Relaxed structures from a DFT study of C on Si's site next to Ga on Si's site in SiO2 (P3221)

They can include metastable forms and reference structures, such as a clean host or a free molecule. Learned potentials proposed many of the starting structures, and made any amorphous part.

A periodic cell (CGaO96Si46, net moment 1 μB), relaxed in HSE06:
144
Lattice="-12.4556 4.3147 0 -2.4911 -12.9442 0 7.4733 4.3147 10.9336" pbc="T T T"
Ga -13.628 -6.273 0.042
Si -11.181 -2.082 0.006
Si -8.683 2.286 0.012
O -4.797 -10.284 0.509
O -7.197 -6.169 0.58
O -2.295 -6.12 0.66
O -9.765 -1.846 0.73
O -4.765 -1.79 0.706
O -12.231 2.503 0.704
O -7.259 2.535 0.729
O -12.038 -5.989 0.777
O -2.268 -2.568 1.036
O -4.74 -6.923 1.068
O -12.263 -2.562 1.101
O -7.254 -2.521 1.097
O -9.74 1.773 1.121
O -4.762 1.827 1.139
O -9.619 -6.869 1.208
O -2.256 -11.162 1.573
Si -6.158 -6.563 1.746
Si -1.24 -6.608 1.775
Si -8.669 -2.278 1.828
Si -3.639 -2.187 1.784
Si -11.167 2.033 1.818
Si -6.191 2.09 1.848
Si -11.069 -6.581 1.877
C -3.174 -11.094 2.385
O -11.626 -7.959 2.527
O -1.753 -7.99 2.461
O -6.652 -7.87 2.549
O 0.783 -3.646 2.513
O -9.113 -3.637 2.57
O -6.657 0.726 2.56
O -1.405 0.8 2.609
O -4.108 -3.447 2.663
O -3.379 -0.896 2.729
O -5.995 -5.311 2.751
O -1.093 -5.464 2.912
O -8.529 -1.096 2.916
O 1.428 -1.122 2.935
O -6.029 3.253 2.951
O -3.463 -10.025 3.076
O -10.897 -5.517 3.088
Si -2.551 -8.722 3.634
Si -0.154 -4.354 3.619
Si -5.079 -4.31 3.617
Si -7.582 -0.022 3.649
Si -2.514 0.088 3.639
Si -10.065 4.283 3.633
Si -7.59 -8.58 3.653
Si -10.018 -4.333 3.712
O -3.612 -7.731 4.309
O -1.074 -3.238 4.338
O -3.449 1.196 4.303
O -8.533 -7.489 4.363
O -6.04 -3.318 4.44
O -11.002 -3.241 4.375
O -8.52 1.045 4.404
O 1.441 1.055 4.369
O -4.162 -5.167 4.63
O -1.56 -9.351 4.723
O 0.782 -5.045 4.734
O -6.616 -0.759 4.705
O -1.67 -0.706 4.742
O -9.139 3.58 4.745
O -4.155 3.669 4.768
O -9.058 -4.949 4.857
Si -3.691 -6.507 5.378
Si -8.622 -6.355 5.508
Si 1.309 -6.379 5.466
Si -6.167 -2.094 5.487
Si -1.197 -2.082 5.457
Si -8.666 2.232 5.484
Si 1.343 2.221 5.478
Si -3.67 2.304 5.468
O -2.228 -6.266 6.003
O -7.182 -6.158 6.191
O -9.725 -1.766 6.155
O -4.738 -1.808 6.169
O 0.222 -1.787 6.156
O -7.251 2.527 6.189
O -2.27 2.546 6.223
O 2.753 2.464 6.198
O -4.766 1.77 6.518
O -4.707 -6.914 6.551
O 0.258 -6.828 6.608
O -7.245 -2.482 6.613
O -2.267 -2.536 6.57
O 2.702 -2.521 6.59
O 0.222 1.824 6.563
O -7.197 6.117 6.623
Si -1.211 -6.575 7.217
Si -6.111 -6.637 7.295
Si -3.684 -2.269 7.303
Si -8.674 -2.212 7.3
Si 1.286 -2.228 7.291
Si -6.169 2.03 7.278
Si 3.83 2.041 7.321
Si -1.181 2.075 7.318
O -1.661 -7.897 8.016
O 3.287 -7.897 7.992
O -4.185 -3.612 8.025
O 0.766 -3.572 8.006
O -6.661 0.666 7.966
O -1.643 0.707 8.03
O 3.361 0.684 8.048
O -4.1 4.932 7.983
O -1.196 -5.313 8.221
O -5.958 -5.503 8.413
O 3.872 -5.362 8.402
O -3.524 -1.09 8.389
O 1.427 -1.051 8.385
O -5.997 3.176 8.4
O -1.025 3.234 8.425
O 3.929 3.225 8.411
Si -0.272 -4.267 9.022
Si 2.39 -8.624 9.106
Si -5.144 -4.309 9.14
Si -2.609 0.008 9.125
Si 2.35 0.04 9.129
Si -7.665 0.083 9.108
Si -5.068 4.286 9.1
Si -0.113 4.358 9.129
O 3.832 -3.022 9.617
O -1.196 -3.167 9.744
O 1.44 -7.542 9.84
O -6.181 -3.293 9.786
O -3.567 1.12 9.784
O 1.405 1.186 9.757
O -6.002 5.426 9.751
O -1.062 5.459 9.811
O 0.561 -5.05 10.156
O 5.816 3.619 10.211
O -4.182 -4.972 10.269
O -1.713 -0.672 10.282
O 3.2 -0.614 10.335
O -4.178 3.62 10.267
O 0.812 3.684 10.268
O -6.877 -0.456 10.372
Si 1.172 -6.343 10.865
Si -1.212 -2.063 10.926
Si 3.748 -2.031 10.882
Si 6.299 2.242 10.889
Si 1.284 2.291 10.927

A periodic cell (CGaO96Si46, charge -1), relaxed in HSE06:
144
Lattice="-12.4556 4.3147 0 -2.4911 -12.9442 0 7.4733 4.3147 10.9336" pbc="T T T"
Si -8.782 -6.39 0.005
Si -3.709 -6.4 0.002
C -13.758 -6.326 0.006
Si -6.178 -2.05 0
Si -8.659 2.311 0.064
O -12.468 -6.126 0.526
O -4.668 -10.407 0.617
O -9.737 -1.775 0.68
O -4.757 -1.769 0.704
O -12.189 2.448 0.723
O -7.179 2.472 0.714
O -7.418 -6.145 0.827
O -2.347 -6.109 0.806
O -9.975 -6.805 0.999
O -4.874 -6.849 1.021
O -2.107 -11.086 1.081
O -7.251 -2.537 1.104
O -2.253 -2.546 1.069
O -12.26 -2.409 1.096
O -4.669 1.79 1.126
O -9.667 1.725 1.203
Si -3.568 -10.818 1.725
Si -11.406 -6.518 1.689
Si -6.236 -6.572 1.831
Si -8.68 -2.258 1.796
Si -3.653 -2.219 1.793
Si -11.108 2.022 1.848
Si -6.113 2.015 1.816
Si -1.205 -6.522 1.862
O -11.79 -7.827 2.544
O -9.198 -3.614 2.489
O -4.153 -3.55 2.545
O -6.6 0.649 2.523
O -1.566 0.778 2.476
O -6.635 -7.931 2.598
O -1.61 -7.874 2.626
O 0.859 -3.65 2.568
O -11.206 -5.289 2.742
O -3.511 -9.651 2.84
O -6.016 -5.379 2.89
O -8.534 -1.103 2.909
O -3.456 -1.02 2.851
O -5.989 3.16 2.944
O -1.071 -5.36 2.968
O 1.442 -1.132 2.971
Si -10.191 -4.324 3.547
Si -5.084 -4.295 3.631
Si -7.588 -0.009 3.615
Si -2.52 0.074 3.574
Si -7.59 -8.662 3.671
Si -2.599 -8.611 3.66
Si -0.102 -4.297 3.683
Si -10.1 4.306 3.676
O -8.592 -7.603 4.343
O -11.032 -3.201 4.345
O -8.526 1.102 4.309
O -3.48 1.143 4.308
O -3.565 -7.562 4.411
O -6.04 -3.222 4.356
O -1.023 -3.171 4.363
O 1.403 1.009 4.486
O -9.291 -5.119 4.621
O -4.135 -5.019 4.707
O -1.596 -0.633 4.689
O -9.073 3.613 4.728
O -1.695 -9.381 4.75
O 0.81 -5.009 4.808
O -6.694 -0.706 4.753
O -4.19 3.607 4.814
Si -8.716 -6.4 5.408
Si -1.18 -1.989 5.449
Si -3.718 -6.362 5.492
Si 1.299 -6.385 5.491
Si -6.169 -2.052 5.461
Si -8.656 2.228 5.456
Si -3.682 2.235 5.48
Si 1.283 2.239 5.518
O -7.289 -6.084 6.069
O -4.746 -1.714 6.112
O -2.284 -6.12 6.19
O -9.744 -1.808 6.227
O 0.23 -1.734 6.185
O -7.259 2.365 6.247
O -2.27 2.527 6.197
O 2.713 2.543 6.196
O 2.684 -2.523 6.536
O -2.267 -2.411 6.542
O 0.21 -6.862 6.582
O -4.819 -6.743 6.594
O -7.236 -2.522 6.576
O -4.75 1.708 6.574
O -7.258 6.105 6.568
O 0.228 1.85 6.669
Si -1.208 -6.576 7.296
Si -6.275 -6.509 7.28
Si -8.64 -2.275 7.318
Si -3.71 -2.224 7.258
Si 1.286 -2.244 7.283
Si -6.151 1.94 7.348
Si -1.213 2.107 7.337
Si 3.792 2.059 7.294
O -4.184 -3.575 7.905
O -4.258 4.982 7.852
O -1.686 -7.933 8.018
O -9.132 -3.655 7.982
O 0.792 -3.6 7.996
O -1.681 0.745 8.042
O 3.305 0.687 7.981
O -6.543 0.587 8.146
O -1.05 -5.416 8.4
O 1.446 -1.105 8.413
O -3.579 -1.037 8.356
O -6.025 3.141 8.419
O 3.95 3.188 8.432
O -1.117 3.28 8.436
O -6.3 -5.451 8.455
O 3.983 -5.464 8.462
Si -5.095 4.305 9.043
Si 2.415 -8.654 9.12
Si -0.126 -4.315 9.117
Si -2.644 0.015 9.109
Si 2.387 -0.003 9.11
Si -0.154 4.363 9.144
Ga -5.251 -4.188 9.228
Si -7.523 -0.106 9.246
O 1.469 -7.549 9.814
O -1.065 -3.238 9.849
O -3.584 1.098 9.845
O 1.46 1.102 9.826
O -6.028 5.387 9.79
O -1.058 5.49 9.838
O 3.99 -3.251 9.85
O -6.325 -2.856 9.924
O -4.111 3.653 10.148
O 0.832 -5.024 10.207
O -1.692 -0.701 10.195
O 3.332 -0.716 10.202
O 0.781 3.622 10.237
O 5.842 3.603 10.236
O -4.193 -4.921 10.49
O -6.745 -0.739 10.533
Si 1.352 -6.376 10.912
Si 6.327 2.224 10.915
Si -3.693 2.299 10.911

A periodic cell (CGaO96Si46, net moment 1 μB), relaxed in DD-r2SCAN (41.7% exact exchange):
144
Lattice="-12.2604 4.2471 0 -2.4521 -12.7414 0 7.3562 4.2471 10.7833" pbc="T T T"
Si -8.541 -6.255 0
Si -10.985 -2.017 0.007
Si -8.527 2.277 0.017
Ga -13.423 -6.151 0.054
O -4.67 -10.083 0.505
O -7.05 -6.069 0.549
O -2.213 -6.014 0.623
O -11.823 -5.904 0.744
O -9.555 -1.803 0.683
O -4.631 -1.754 0.65
O -11.978 2.468 0.658
O -7.088 2.505 0.68
O -4.625 -6.799 1.095
O -12.019 -2.508 1.124
O -7.083 -2.477 1.128
O -2.171 -2.53 1.068
O -9.433 -6.76 1.225
O -9.528 1.751 1.155
O -4.629 1.809 1.172
O -2.2 -10.983 1.571
Si -6.057 -6.483 1.731
Si -1.202 -6.516 1.753
Si -8.514 -2.26 1.807
Si -3.563 -2.176 1.76
Si -10.969 1.986 1.801
Si -6.077 2.039 1.826
Si -10.89 -6.494 1.858
C -3.127 -10.93 2.361
O -1.728 -7.893 2.404
O -11.459 -7.867 2.475
O -6.571 -7.802 2.475
O -8.994 -3.619 2.496
O 0.758 -3.619 2.454
O -6.571 0.672 2.48
O -4.073 -3.443 2.577
O -1.395 0.77 2.56
O -3.345 -0.921 2.74
O -5.943 -5.278 2.777
O -1.098 -5.403 2.908
O -8.415 -1.12 2.925
O 1.382 -1.132 2.936
O -5.966 3.161 2.96
O -3.42 -9.88 3.054
O -10.759 -5.456 3.08
Si -2.532 -8.57 3.587
Si -7.498 -8.447 3.61
Si -0.175 -4.276 3.577
Si -5.035 -4.237 3.577
Si -7.489 -0.01 3.601
Si -2.497 0.095 3.603
Si -9.935 4.226 3.597
Si -9.888 -4.26 3.661
O -3.578 -7.555 4.218
O -1.085 -3.14 4.248
O -3.423 1.218 4.221
O -8.42 -7.328 4.275
O -5.98 -3.2 4.336
O -10.851 -3.144 4.282
O -8.415 1.09 4.292
O 1.387 1.089 4.28
O -4.127 -5.028 4.631
O -1.568 -9.155 4.707
O 0.746 -4.918 4.717
O -6.538 -0.678 4.698
O -1.66 -0.645 4.731
O -9.029 3.58 4.741
O -4.112 3.654 4.748
O -8.939 -4.829 4.821
Si -3.621 -6.372 5.317
Si 1.3 -6.251 5.398
Si -8.47 -6.226 5.436
Si -6.061 -2.022 5.419
Si -1.164 -2.023 5.393
Si -8.519 2.226 5.414
Si 1.336 2.218 5.415
Si -3.598 2.294 5.405
O -2.151 -6.151 5.9
O 0.269 -1.76 6.042
O -9.529 -1.733 6.047
O -7.017 -6.048 6.067
O -4.615 -1.775 6.05
O 2.763 2.438 6.079
O -7.088 2.492 6.067
O -2.18 2.513 6.103
O -4.583 -6.807 6.51
O -2.185 -2.496 6.529
O 2.711 -2.491 6.542
O -4.641 1.746 6.483
O 0.274 1.799 6.532
O 0.294 -6.721 6.556
O -7.085 -2.433 6.57
O -7.033 6.03 6.576
Si -1.181 -6.497 7.126
Si -6.004 -6.551 7.199
Si -3.617 -2.254 7.211
Si -8.526 -2.195 7.211
Si 1.282 -2.219 7.198
Si -6.063 1.98 7.185
Si -1.149 2.021 7.228
Si 3.787 1.996 7.227
O -6.592 0.622 7.826
O -4.066 4.815 7.831
O -1.663 -7.829 7.863
O 3.222 -7.814 7.852
O -4.151 -3.595 7.882
O 0.73 -3.559 7.866
O 3.287 0.64 7.904
O -1.642 0.652 7.883
O -1.195 -5.286 8.174
O -5.899 -5.456 8.345
O 3.779 -5.315 8.339
O -3.502 -1.11 8.321
O 1.383 -1.073 8.311
O -5.936 3.092 8.331
O 3.845 3.143 8.342
O -1.045 3.141 8.364
Si -0.288 -4.202 8.915
Si 2.331 -8.482 8.992
Si -5.097 -4.24 9.022
Si -2.594 0.007 9.006
Si 2.292 0.04 9.007
Si -7.573 0.085 8.991
Si -5.015 4.223 8.975
Si -0.138 4.286 9.009
O 3.746 -2.946 9.473
O -6.114 -3.203 9.63
O -1.201 -3.081 9.587
O -3.529 1.146 9.62
O 1.362 1.199 9.598
O -5.928 5.385 9.584
O -1.065 5.414 9.648
O 1.407 -7.367 9.677
O 0.549 -4.912 10.078
O 5.704 3.606 10.121
O -4.14 -4.854 10.166
O -1.702 -0.621 10.178
O 3.14 -0.566 10.223
O -4.125 3.61 10.156
O 0.783 3.665 10.162
O -6.775 -0.405 10.253
Si 1.179 -6.208 10.735
Si 3.704 -1.974 10.74
Si 6.224 2.232 10.744
Si 1.284 2.278 10.78

A periodic cell (CGaO96Si46, charge -1), relaxed in DD-r2SCAN (41.7% exact exchange):
144
Lattice="-12.2604 4.2471 0 -2.4521 -12.7414 0 7.3562 4.2471 10.7833" pbc="T T T"
Si -3.617 -6.271 0.004
C -13.53 -6.211 0.01
Si -6.063 -1.994 0.001
Si -8.503 2.299 0.06
O -12.236 -6.036 0.486
O -4.558 -10.237 0.58
O -9.524 -1.745 0.632
O -2.233 -5.99 0.743
O -4.627 -1.735 0.653
O -11.948 2.421 0.677
O -7.019 2.438 0.669
O -7.234 -6.043 0.755
O -9.769 -6.677 1.022
O -2.036 -10.899 1.094
O -4.721 -6.732 1.065
O -7.08 -2.492 1.134
O -2.164 -2.505 1.098
O -12 -2.383 1.128
O -4.553 1.755 1.146
O -9.468 1.705 1.214
Si -3.505 -10.672 1.704
Si -11.214 -6.434 1.666
Si -6.116 -6.49 1.803
Si -1.158 -6.441 1.836
Si -8.524 -2.244 1.775
Si -3.58 -2.208 1.77
Si -10.917 1.973 1.821
Si -6.004 1.959 1.794
O -9.069 -3.599 2.417
O -1.562 0.716 2.402
O -6.555 -7.855 2.507
O -11.609 -7.751 2.475
O -1.617 -7.793 2.538
O -4.116 -3.543 2.461
O -11.432 0.617 2.493
O -6.52 0.596 2.453
O -11.062 -5.239 2.745
O -3.48 -9.552 2.851
O -5.956 -5.339 2.901
O -8.424 -1.127 2.916
O -3.428 -1.049 2.862
O -5.922 3.066 2.946
O -1.064 -5.323 2.973
O 1.402 -1.15 2.966
Si -10.057 -4.248 3.501
Si -2.505 0.072 3.528
Si -7.496 -8.526 3.615
Si -2.586 -8.471 3.61
Si -5.036 -4.224 3.58
Si -0.118 -4.223 3.633
Si -7.494 -0.007 3.572
Si -9.962 4.241 3.629
O -8.473 -7.433 4.236
O -10.882 -3.093 4.241
O -8.415 1.127 4.218
O -3.447 1.172 4.21
O -3.538 -7.392 4.306
O -5.971 -3.119 4.252
O -1.031 -3.076 4.258
O 1.355 1.047 4.377
O -9.171 -4.987 4.609
O -1.689 -9.174 4.732
O -4.096 -4.885 4.685
O -6.608 -0.643 4.736
O -1.594 -0.576 4.672
O -8.956 3.598 4.71
O 0.784 -4.873 4.786
O -4.143 3.599 4.779
Si -8.565 -6.274 5.335
Si 1.295 -6.253 5.415
Si -3.648 -6.233 5.417
Si -6.054 -1.992 5.388
Si -1.144 -1.936 5.376
Si -8.502 2.216 5.388
Si -3.602 2.234 5.4
Si 1.279 2.237 5.44
O -7.13 -5.985 5.96
O -4.615 -1.686 5.989
O -2.203 -6.018 6.068
O -9.539 -1.775 6.102
O 0.283 -1.712 6.057
O -7.088 2.335 6.123
O -2.174 2.508 6.062
O 2.723 2.508 6.067
O 0.255 -6.753 6.524
O -4.699 -6.639 6.543
O -7.066 -2.48 6.527
O 2.7 -2.489 6.498
O -2.177 -2.382 6.498
O -4.614 1.691 6.521
O -7.095 6 6.512
O 0.278 1.824 6.615
Si -1.176 -6.497 7.194
Si -6.162 -6.426 7.185
Si -8.485 -2.256 7.218
Si -3.635 -2.215 7.157
Si 1.282 -2.236 7.185
Si -6.029 1.894 7.248
Si 3.748 2.006 7.191
Si -1.177 2.056 7.228
O -4.199 4.868 7.721
O -9.005 -3.631 7.84
O -4.149 -3.561 7.756
O 0.758 -3.59 7.848
O 3.224 0.64 7.831
O -1.685 -7.854 7.865
O -1.685 0.691 7.866
O -6.446 0.54 8.001
O -1.057 -5.378 8.327
O -3.545 -1.069 8.283
O 1.395 -1.129 8.336
O -5.944 3.061 8.342
O 3.868 3.104 8.347
O -6.222 -5.402 8.372
O 3.896 -5.405 8.377
O -1.123 3.183 8.361
Si -5.034 4.244 8.925
Si 2.353 -8.514 8.994
Si -0.152 -4.248 8.992
Si -2.626 0.021 8.972
Si 2.322 -0.004 8.983
Si -0.175 4.293 9.018
Ga -5.191 -4.125 9.102
Si -7.415 -0.106 9.118
O 1.421 -7.385 9.64
O -5.96 5.348 9.621
O 3.925 -3.17 9.691
O -1.079 -3.14 9.665
O -3.545 1.134 9.66
O 1.411 1.12 9.659
O -1.061 5.44 9.669
O -6.246 -2.799 9.779
O 0.792 -4.898 10.112
O 3.264 -0.666 10.09
O -1.677 -0.632 10.083
O -4.068 3.645 10.059
O 0.755 3.606 10.131
O 5.726 3.591 10.134
O -4.13 -4.805 10.369
O -6.635 -0.706 10.404
Si 1.34 -6.251 10.764
Si -1.268 -2.008 10.778
Si 6.244 2.217 10.766
Si -3.611 2.289 10.763

A periodic cell (CGaO96Si46, net moment 1 μB), relaxed in r2SCAN:
144
Lattice="-12.2978 4.2601 0 -2.4596 -12.7802 0 7.3787 4.2601 10.8319" pbc="T T T"
Ga -13.458 -6.164 0.045
Si -11.008 -2.009 0.007
Si -8.545 2.295 0.016
O -4.651 -10.121 0.477
O -7.048 -6.084 0.531
O -2.19 -6.014 0.607
O -4.614 -1.749 0.626
O -11.981 2.487 0.64
O -11.832 -5.91 0.715
O -9.551 -1.79 0.66
O -7.078 2.525 0.655
O -4.611 -6.817 1.127
O -2.145 -2.547 1.103
O -9.44 -6.789 1.249
O -12.024 -2.518 1.155
O -7.073 -2.496 1.158
O -9.525 1.748 1.184
O -4.609 1.805 1.199
O -2.183 -11.038 1.59
Si -6.072 -6.518 1.742
Si -1.195 -6.54 1.763
Si -8.532 -2.276 1.813
Si -3.569 -2.199 1.768
Si -10.99 1.982 1.812
Si -6.085 2.035 1.829
Si -10.922 -6.521 1.86
C -3.141 -10.98 2.365
O -1.73 -7.939 2.395
O 0.762 -3.659 2.444
O -11.502 -7.915 2.461
O -6.59 -7.866 2.463
O -9.031 -3.657 2.477
O -6.594 0.642 2.459
O -4.094 -3.498 2.552
O -1.413 0.742 2.551
O -5.999 -5.32 2.825
O -3.387 -0.951 2.786
O -1.121 -5.433 2.947
O 1.37 -1.156 2.977
O -8.459 -1.144 2.965
O -6.006 3.148 2.997
O -3.462 -9.917 3.063
O -10.822 -5.485 3.109
Si -2.557 -8.594 3.595
Si -7.531 -8.478 3.627
Si -5.07 -4.252 3.594
Si -0.184 -4.285 3.596
Si -7.521 -0.007 3.613
Si -2.524 0.093 3.628
Si -9.973 4.24 3.616
Si -9.935 -4.271 3.671
O -3.617 -7.558 4.21
O -1.11 -3.127 4.243
O -3.468 1.234 4.225
O -8.465 -7.334 4.269
O -6.022 -3.18 4.325
O -10.907 -3.132 4.277
O -8.462 1.118 4.279
O 1.372 1.105 4.289
O -1.594 -9.162 4.745
O -4.149 -5.012 4.683
O -6.558 -0.639 4.744
O 0.745 -4.899 4.767
O -1.672 -0.616 4.786
O -9.051 3.624 4.787
O -4.132 3.689 4.797
O -8.975 -4.817 4.854
Si -3.63 -6.382 5.341
Si 1.309 -6.259 5.425
Si -6.07 -2.009 5.441
Si -1.162 -2.019 5.421
Si -8.535 2.244 5.436
Si 1.343 2.235 5.443
Si -3.605 2.309 5.436
Si -8.491 -6.233 5.454
O -2.136 -6.164 5.906
O 0.298 -1.758 6.048
O -7.014 -6.051 6.067
O -4.597 -1.769 6.051
O -9.533 -1.73 6.059
O -7.078 2.506 6.07
O -2.155 2.528 6.104
O 2.796 2.47 6.084
O -4.575 -6.842 6.561
O 0.317 -6.752 6.606
O -2.164 -2.517 6.585
O 2.747 -2.512 6.59
O -7.076 -2.444 6.62
O -4.624 1.742 6.55
O 0.306 1.792 6.595
O -7.03 6.043 6.623
Si -6.022 -6.582 7.228
Si -1.181 -6.529 7.159
Si -3.623 -2.272 7.244
Si -8.541 -2.213 7.246
Si 1.295 -2.239 7.23
Si -6.077 1.976 7.224
Si -1.147 2.015 7.262
Si 3.803 1.999 7.257
O -6.621 0.596 7.844
O -4.094 4.802 7.838
O -1.672 -7.887 7.875
O 3.241 -7.872 7.866
O -4.175 -3.635 7.892
O 0.732 -3.602 7.88
O -1.655 0.623 7.895
O 3.29 0.62 7.912
O -1.222 -5.323 8.234
O -5.942 -5.496 8.406
O 3.771 -5.353 8.405
O -3.54 -1.133 8.384
O 1.367 -1.095 8.369
O -5.985 3.086 8.397
O -1.076 3.131 8.426
O 3.84 3.139 8.403
Si 2.336 -8.508 9.034
Si -0.301 -4.215 8.957
Si -2.616 0.006 9.048
Si 2.29 0.04 9.044
Si -7.606 0.082 9.038
Si -5.046 4.238 9.016
Si -0.152 4.296 9.049
Si -5.129 -4.256 9.061
O 3.739 -2.945 9.507
O -6.169 -3.203 9.647
O -1.228 -3.07 9.607
O -3.56 1.167 9.645
O 1.346 1.215 9.623
O -5.968 5.422 9.608
O 1.4 -7.359 9.688
O -1.089 5.447 9.669
O 0.538 -4.896 10.154
O -4.159 -4.842 10.231
O -1.708 -0.596 10.243
O 5.717 3.647 10.198
O -4.14 3.652 10.219
O 0.781 3.699 10.228
O 3.154 -0.542 10.282
O -6.789 -0.375 10.322
Si 1.2 -6.207 10.79
Si -1.184 -2.006 10.831
Si 3.724 -1.968 10.791
Si 1.297 2.292 10.828
Si 6.253 2.251 10.798
